Calculated properties

Q: What does a mean-field microkinetic model on r²SCAN+rVV10//rev-vdW-DF2 (worse than guessing on published processes) give for thermal ALD of molybdenum films on Mo(110) from MoCl5, with Si2H6 as the second reactant (doses: 10 Pa for 2 s then 100 Pa for 10 s, with 5 s purges) (remark: this model missed its lab check; some by-products' volatility is assumed; no growth of Mo; that may be false, as this functional puts deposition too far uphill)?
A: The net areal density of Mo atoms added per cycle at 100 °C is 0.00 atoms/nm², the net areal density of Mo atoms added per cycle at 200 °C is 0.00 atoms/nm², the net areal density of Mo atoms added per cycle at 300 °C is 0.00 atoms/nm² and the net areal density of Mo atoms added per cycle at 400 °C is 0.097 atoms/nm².

Task: estimate the scalar-relativistic Hartree-Fock result for the P + Ar system (two neutral atoms in free space) (zero of energy at infinitely separated atoms, lowest electronic state obtained) (remark: not checked against measurements).
Answer: interatomic potential at 2.8 Å 0.555 eV, interatomic potential at 3 Å 0.315 eV, interatomic potential at 3.25 Å 0.153 eV and interatomic potential at 3.5 Å 0.073 eV

Task: estimate the HSE result for interstitial O in InGaZnO4 (space group P2/m) (Ga and Zn ordered in rows, charge -1, spin 1/2, about Cs symmetry, nucleus: O with 1 Ga at 1.96 Å and 3 In at 2.12 to 2.34 Å, 4.45 Å from the atom with the most spin) (remark: this charge is never the stable one; the state is in doubt).
Answer: ¹⁷O isotropic hyperfine coupling constant -26.4 MHz, axial component of the ¹⁷O hyperfine tensor, (A∥ − A_iso)/2 -10.6 MHz, e²qQ/h for ¹⁷O 1.48 MHz, quadrupole asymmetry parameter 0.62, local spin population from Voronoi analysis 0.059 electrons and PAW-sphere s spin population of the atom 0.004 electrons

Task: estimate the r²SCAN+rVV10 result for SiH3(NMe2) adsorbed on bare InP(110) (0.68 intact molecules per nm²).
Answer: adsorption-induced deformation energy of the surface 0.22 eV, adsorbate contribution to the deformation energy 0.33 eV, interaction energy of adsorbate and substrate frozen in their adsorbed geometries -1.61 eV and E_c^nl contribution to E_ads -0.39 eV

Task: estimate the r²SCAN + Landauer transport result for the O-doped (21-31) twin boundary in hcp Ru (solute in interstitial positions, 3.21 per nm² of boundary area) (remark: this method missed its lab check on pure metals' clean boundaries; may not be converged).
Answer: increase in resistance-area product over the clean boundary 0.202 fΩ m², specific resistance 0.969 fΩ m², average probability of electron reflection 59.5 % and Landauer conductance per unit cross-sectional area 0.6139 ×10¹⁵ S/m²

Q: What does scalar-relativistic MP2 give for the C + Sb system (two neutral atoms in free space) (zero of energy at infinitely separated atoms, lowest electronic state obtained) (remark: not checked against measurements)?
A: The interatomic potential at 0.5 Å is 662.2 eV, the interatomic potential at 0.6 Å is 375.5 eV, the interatomic potential at 0.7 Å is 221.3 eV, the interatomic potential at 0.8 Å is 136.1 eV, the interatomic potential at 0.9 Å is 85.98 eV and the interatomic potential at 1 Å is 54.64 eV.

Task: estimate the HSE result for oxygen vacancy near the GeO2/Ge(001) interface (3.5 Å from interface 2 in a-GeO2, coordinated by 2 Ge) (remark: one site in one model; shallow levels aren't counted).
Answer: Fermi-level-independent charge state within the band gap of Ge 0.00 e

Task: estimate the GGA-PBEsol result for (0001) cleavage with H occupying interstitial sites on the fracture plane in Co (space group P6_3/mmc, No. 194) (H areal density 9.56 nm⁻², i.e. 1 per 2 in-plane primitive cells, uncharged cell, interlayer spacing 1.98 Å at the cut) (remark: not checked against measurements).
Answer: energy per unit cross-sectional area to cleave into two relaxed surfaces 4.16 J m⁻²

Task: estimate the HSE06 on r²SCAN+rVV10 geometries result for non-polar orthorhombic (Pbcn) HfO2 with Sn on 37.5% of the cation sites (stress-free, one quasi-random Hf20Sn12O64 cell) (remark: not checked against measurements; the monoclinic phase is strongly distorted).
Answer: relative energy with respect to the monoclinic phase -44.6 meV per formula unit

Q: What does r²SCAN give for the 14 O atoms (those within 4 Å of the defect) at an O vacancy holding one H (charge +1; as H on metal; the missing O was bonded to 2 In, 1 Ga and 1 Zn; nearest metals In at 2.1 Å, Ga at 2.1 Å, In at 2.2 Å, Zn at 2.4 Å and Zn at 3.4 Å) in amorphous indium gallium zinc oxide with an atomic ratio of In:Ga:Zn = 4:1:1 (remark: not checked against measurements; a learned potential made the glass; without the cell's charged background, about 0.2 eV higher per unit of positive charge)?
A: The average initial-state O 1s core-level binding energy shift relative to the same atoms in the defect-free structure is 0.27 eV.

Q: What does GGA-PBEsol give for Ni migration by the interstitial mechanism in beta-Ga2O3 (space group C2/m) (path: the lowest for long-range travel along one line, charge +1) (remark: a rival form or path lies close; the supercell may bias an open shell's anisotropy; not checked against measurements)?
A: The lowest eigenvalue of the saddle-point elastic dipole tensor relative to the orientation-averaged ground state (positive for lattice expansion) is -4.3 eV, the intermediate principal value of the saddle-point elastic dipole tensor relative to the orientation-averaged ground state (positive = expansive) is -0.7 eV and the largest eigenvalue of ΔP_ij = P_ij(saddle) − ⟨P_ij(ground state)⟩ averaged over orientations (positive for lattice expansion) is 3.3 eV.

Task: estimate the r²SCAN+rVV10 result for a slab model of the orthorhombic Pca21 HfO2 (100) surface (free-standing, 3 cation layers) (polar along c, both faces bare) (remark: not checked against measurements; it may have no barrier to the lower form; only metastable).
Answer: average bond length in cation layer 1 from the surface (averaged over both surfaces) 2.049 Å and average bond length in cation layer 2 from the surface (averaged over both surfaces) 2.124 Å

Task: estimate the r²SCAN+rVV10 result for a Zr atom (in C7H13N2Zr; bonded to 2 N and 5 C, and to O of the surface) of the adsorbed product of the step O-Zr(C5H5)(NMe2)2* + NH3 → O-Zr(C5H5)(NH2)(NMe2)* + HNMe2 (earlier: ZrCp(NMe2)3 binds at O-H and loses NMe2 as HNMe2) on α-cristobalite SiO2 (101) with silanol number α_OH = 4.9 nm⁻² (single silanols) (surface coverage 0.61 nm⁻²) (remark: the product may have lower forms).
Answer: min. Zr-N bond distance 2.03 Å, longest Zr–N bond 2.12 Å, min. Zr-C bond distance 2.50 Å, longest Zr–C bond 2.56 Å, length of the Zr-O bond to the substrate 1.99 Å and z − z(top heavy atom of the adsorbate-free surface) 1.7 Å

Q: What does rev-vdW-DF2 give for the band of the antisymmetric stretch of H bonded to Ge and Si (one mode per cell) at the reacting site after the step H* + H* → H2(g) (with both atoms from the first of two neighbouring top atoms that aren't dimerised (SiH-H and GeH-H); each site atom also has an outer H) on (2×1) phase of H-covered Si(001) (slab model with a cell area of 2.4 nm²) (remark: the product may have lower forms)?
A: The harmonic vibrational frequency is 1410 1/cm.

Q: What does r²SCAN+rVV10 give for Ca/Si co-substituted wurtzite AlN with cation-site fractions of 8.33% Ca and 8.33% Si ((0001)-oriented film at +2% epitaxial strain, biaxial, one Al40Ca4Si4N48 special quasirandom structure, uniform switching through the hexagonal layered (h-BN-type) phase) (remark: not checked against measurements)?
A: The barrier height for polarization switching is 320.7 meV per formula unit, the energy of the polarization-reversed state with respect to the starting state, for a fixed dopant arrangement is 2.6 meV per formula unit and the spontaneous polarization P_s (half the switched charge along c) is 123.5 μC/cm2.

Q: What does RPBE at r²SCAN's lattice give for As on Si's site next to N on C's site in 4H-SiC (space group P63mc) (4H polytype, charge 0, Cs symmetry, atom: the defect's N, with 3 Si as neighbours)?
A: The highest single-atom vibrational wavenumber with all other atoms frozen is 778 1/cm.